Computed values

Formula & Space group & System & Theory & Remark & Result \\
\hline
MnRhNiSn & F$\bar{4}$3m & (111)-plane biaxial strain: +1% & PBEsol & - & D(E) averaged from about 0.2 eV below to about 0.2 eV above E$_F$ 0.748 states/eV per atom; Fermi velocity averaged over the Fermi surface 4.035 10⁵ m/s; spin polarization around the Fermi energy -31.61 %; maximum local spin moment 3.508 μ_B; strain energy 2.764 meV/atom; mean in-plane stress (negative in compression) 3.143 GPa \\
InCu3O2 & R-3m & +3.6% biaxial strain in the (0001) plane & PW91 & - & D(E) averaged from about 0.2 eV below to about 0.2 eV above E$_F$ 0.029 states/eV per atom; strain energy 6.520 meV/atom; mean in-plane stress (negative in compression) 1.698 GPa \\
TiMoN2 & P63/mmc & -2% biaxial strain in the (0001) plane & PBE & - & D(E) averaged from about 0.2 eV below to about 0.2 eV above E$_F$ 0.570 states/eV per atom \\
WTiSi$_2$ & Pmc2$_1$ & +1% uniaxial deformation along [001] & rSCAN & - & D(E) averaged from about 0.2 eV below to about 0.2 eV above E$_F$ 0.676 states/eV per atom \\
Cs$_3$Bi$_2$ & C2/c & uniaxial [100] strain of +1%, laterally clamped & PBEsol & - & D(E) averaged from about 0.2 eV below to about 0.2 eV above E$_F$ 1.171 states/eV per atom; strain energy 0.142 meV/atom; uniaxial stress (tension positive) 0.148 GPa \\
HfVS$_4$ & R$\bar{3}$m & - & PBE & - & D(E) averaged from about 0.2 eV below to about 0.2 eV above E$_F$ 0.447 states/eV per atom; spin polarization around the Fermi energy 65.28 %; maximum local spin moment 1.652 μ_B \\
RuPd$_2$Ni$_3$Si$_3$ & Amm2 & - & WC & - & D(E) averaged from about 0.2 eV below to about 0.2 eV above E$_F$ 0.470 states/eV per atom \\
RuPt & P4/mmm & (001)-plane biaxial strain: +0.8% & PBEsol & - & D(E) averaged from about 0.2 eV below to about 0.2 eV above E$_F$ 1.357 states/eV per atom; Fermi velocity averaged over the Fermi surface 4.765 10⁵ m/s; strain energy 2.621 meV/atom; mean in-plane stress (negative in compression) 3.648 GPa \\
SnGe & P6$_3$mc & - & r²SCAN & doubtful & D(E) averaged from about 0.2 eV below to about 0.2 eV above E$_F$ 0.015 states/eV per atom \\
Li$_2$PdIn & F$\bar{4}$3m & - & PW91 & - & D(E) averaged from about 0.2 eV below to about 0.2 eV above E$_F$ 0.380 states/eV per atom; Fermi velocity averaged over the Fermi surface 8.720 10⁵ m/s \\
HfZrTiN$_3$ & P3m1 & (0001)-plane biaxial strain: +2.4% & LDA & - & D(E) averaged from about 0.2 eV below to about 0.2 eV above E$_F$ 0.366 states/eV per atom \\
Mo$_4$FeCoB$_4$ & P4/m & (110)-plane biaxial strain: -1% & LDA & - & D(E) averaged from about 0.2 eV below to about 0.2 eV above E$_F$ 0.589 states/eV per atom; spin polarization around the Fermi energy -12.68 %; maximum local spin moment 1.984 μ_B \\
Fe2P-type Pt2Ge & P-62m & - & optB86b-vdW & - & D(E) averaged from about 0.2 eV below to about 0.2 eV above E$_F$ 0.226 states/eV per atom \\
HfSnSe4 & P2/m & at 4 GPa & LDA & - & D(E) averaged from about 0.2 eV below to about 0.2 eV above E$_F$ 0.224 states/eV per atom \\
RuRhTi$_2$ & P4/mmm & in the unit cell of RuRhAl$_2$ & PW91 & - & D(E) averaged from about 0.2 eV below to about 0.2 eV above E$_F$ 0.732 states/eV per atom; Fermi velocity averaged over the Fermi surface 4.206 10⁵ m/s \\
Ru$_2$HgSi & P4/mmm & -1.2% uniaxial deformation along [110] & LAK & - & D(E) averaged from about 0.2 eV below to about 0.2 eV above E$_F$ 0.954 states/eV per atom; Fermi velocity averaged over the Fermi surface 3.445 10⁵ m/s \\
Sn$_2$Pb$_5$Si & P3m1 & - & PBEsol+D3 & - & D(E) averaged from about 0.2 eV below to about 0.2 eV above E$_F$ 0.241 states/eV per atom \\
SnSi$_3$C$_2$Ge$_2$ & Pm & external pressure of 5 GPa & r²SCAN & - & D(E) averaged from about 0.2 eV below to about 0.2 eV above E$_F$ 0.195 states/eV per atom \\
Li$_6$CO & P$\bar{6}$m2 & - & r²SCAN & - & D(E) averaged from about 0.2 eV below to about 0.2 eV above E$_F$ 0.080 states/eV per atom \\
NiFe2 & I4/mmm & - & PBEsol & - & D(E) averaged from about 0.2 eV below to about 0.2 eV above E$_F$ 0.822 states/eV per atom; Fermi velocity averaged over the Fermi surface 3.556 10⁵ m/s; spin polarization around the Fermi energy -35.48 %; maximum local spin moment 2.536 μ_B \\
CrCS & Pmn21 & -0.5% uniaxial strain along [001] & PBEsol & - & D(E) averaged from about 0.2 eV below to about 0.2 eV above E$_F$ 0.636 states/eV per atom; strain energy 0.310 meV/atom; uniaxial stress (tension positive) -1.618 GPa \\
AuBiSe$_2$ & R$\bar{3}$m & - & revPBE+D3(BJ) & - & D(E) averaged from about 0.2 eV below to about 0.2 eV above E$_F$ 0.260 states/eV per atom; Fermi velocity averaged over the Fermi surface 7.169 10⁵ m/s \\
Ni$_3$Sn$_3$Sb & Cm & (100)-plane biaxial strain: +1.5% & r²SCAN & - & D(E) averaged from about 0.2 eV below to about 0.2 eV above E$_F$ 0.424 states/eV per atom \\
CrMoN$_2$ & P$\bar{3}$m1 & -3% (10$\bar{1}$0) biaxial strain, out-of-plane dimension fixed & PBE & doubtful & D(E) averaged from about 0.2 eV below to about 0.2 eV above E$_F$ 0.633 states/eV per atom; Fermi velocity averaged over the Fermi surface 4.510 10⁵ m/s; strain energy 50.27 meV/atom; mean in-plane stress (negative in compression) -31.02 GPa \\
BiRhO$_2$S & P4mm & - & AM05 & - & D(E) averaged from about 0.2 eV below to about 0.2 eV above E$_F$ 0.511 states/eV per atom \\
MgHgF$_3$ & Pm$\bar{3}$m & - & PBEsol & - & D(E) averaged from about 0.2 eV below to about 0.2 eV above E$_F$ 0.416 states/eV per atom \\
Ta2B & P-3m1 & on the lattice of Ta2C & r²SCAN & - & D(E) averaged from about 0.2 eV below to about 0.2 eV above E$_F$ 0.592 states/eV per atom; Fermi velocity averaged over the Fermi surface 4.556 10⁵ m/s \\
CoAuCuIn & F-43m & -1.2% biaxial strain in the (110) plane & PBE & - & D(E) averaged from about 0.2 eV below to about 0.2 eV above E$_F$ 0.639 states/eV per atom; Fermi velocity averaged over the Fermi surface 4.625 10⁵ m/s; spin polarization around the Fermi energy -25.04 %; maximum local spin moment 0.547 μ_B \\
HfTiGe2 & Cmmm & - & vdW-DF-C09 & - & D(E) averaged from about 0.2 eV below to about 0.2 eV above E$_F$ 0.465 states/eV per atom; Fermi velocity averaged over the Fermi surface 3.725 10⁵ m/s \\
IrCoNi2Si4 & Pm & - & SCAN & - & D(E) averaged from about 0.2 eV below to about 0.2 eV above E$_F$ 0.326 states/eV per atom \\
SnSiGe$_2$ & R3m & -0.8% uniaxial deformation along [0001] & PBE & - & D(E) averaged from about 0.2 eV below to about 0.2 eV above E$_F$ 0.053 states/eV per atom \\
Si$_2$GeC & Cm & -1% uniaxial deformation along [010] & PBE & - & D(E) averaged from about 0.2 eV below to about 0.2 eV above E$_F$ 0.139 states/eV per atom \\